{"formula": "Hf4RhIn", "sg": "P4/mmm", "case": "(001) biaxial strain, ε = -2.4%", "xc": "DFT (PBEsol)", "remark": "without LO-TO splitting", "highest Γ-point phonon frequency [cm-1]": 166}
{"formula": "Al3BAs3Sb", "sg": "P3m1", "xc": "BLYP", "volume [Å³ per atom]": 24}
{"formula": "SnZnS2", "sg": "P-3m1", "xc": "PET-MAD-S 1.6 (machine-learned potential)", "formation energy from the elements [eV/atom]": -0.5}
{"formula": "Hf2ZnN", "sg": "R-3m", "case": "(0001) biaxial strain, ε = -1.2%", "xc": "DFT (r2SCAN)", "(0001) out-of-plane strain [%]": 0.994}